| Crystal | Symmetry | Method | Remark | Result |
|---|---|---|---|---|
| BaTa(PO4)2 | C2/m | DFT (r2SCAN) | - | pressure derivative of the band gap -41.9 meV/GPa; computed volumetric deformation potential of the energy gap 2.40 eV; computed derivative of the smallest direct gap with respect to ln V 1.69 eV; d ln M/d ln V 0.09; bulk modulus (K) 57.4 GPa |
| C4H20MnN4O18V6 | P-1 | r²SCAN+U+rVV10 | - | pressure derivative of the band gap -64.4 meV/GPa; computed volumetric deformation potential of the energy gap 2.13 eV; computed derivative of the smallest direct gap with respect to ln V 1.65 eV; d ln M/d ln V -0.10; bulk modulus (K) 33.0 GPa |
| Mg3SnTe4 | I-42m | r²SCAN+rVV10 | - | pressure derivative of the band gap -86.3 meV/GPa; computed volumetric deformation potential of the energy gap 3.05 eV; computed derivative of the smallest direct gap with respect to ln V 1.50 eV; bulk modulus (K) 35.3 GPa |
| Pr3Si2S8Br | C2/c | DFT (r2SCAN) | 4f levels left out | pressure derivative of the band gap -15.9 meV/GPa; computed volumetric deformation potential of the energy gap 0.79 eV; computed derivative of the smallest direct gap with respect to ln V 1.17 eV; bulk modulus (K) 49.5 GPa |
| Cu2Al2Se3S | C2 | DFT (r2SCAN) | - | pressure derivative of the band gap 68.8 meV/GPa; computed volumetric deformation potential of the energy gap -5.21 eV; computed derivative of the smallest direct gap with respect to ln V -5.21 eV; bulk modulus (K) 75.7 GPa |
| Rb2S2O3·H2O | C2/m | DFT (r2SCAN) | - | pressure derivative of the band gap 168 meV/GPa; computed volumetric deformation potential of the energy gap -3.10 eV; computed derivative of the smallest direct gap with respect to ln V -3.26 eV; bulk modulus (K) 18.4 GPa |
| HgC12N6H8Cl2 | P-1 | r²SCAN+rVV10 | - | pressure derivative of the band gap -109 meV/GPa; computed volumetric deformation potential of the energy gap 1.38 eV; computed derivative of the smallest direct gap with respect to ln V 1.38 eV; bulk modulus (K) 12.7 GPa |
| KHf2(PO4)3 | R-3c | DFT (r2SCAN) | - | pressure derivative of the band gap 33.3 meV/GPa; computed volumetric deformation potential of the energy gap -4.36 eV; computed derivative of the smallest direct gap with respect to ln V -4.35 eV; bulk modulus (K) 131 GPa |